Compound, Space group, Theory, Incompressibility [GPa]
AlCaSiZn₂, Imm2, HSE06, 68
CN₂NbTa₂, Pm, GGA-PBEsol, 303
BK₂O₄Sc, I4̄, GGA-PBEsol, 72
Mg₂Ni₃W, P4/mmm, HSE06, 135
Al₂Ga₂O₈Ti, C2/m, SevenNet-0 (machine-learned potential), 153
PdSn2, Fm-3m, GGA-PBEsol, 93
AgInSe₃Zr, P2₁/m, GGA-PBEsol, 37
V3Te4, P63/m, GGA-PBEsol, 64
MoTa₅, P4/mmm, MACE-MPA-0 (machine-learned potential), 219
Ag₃Ca₂, Immm, GGA-PBEsol, 53
Ca2Zn2SiGe, P-6m2, LDA, 61
I₆LiNaSn₂, R3, r²SCAN, 10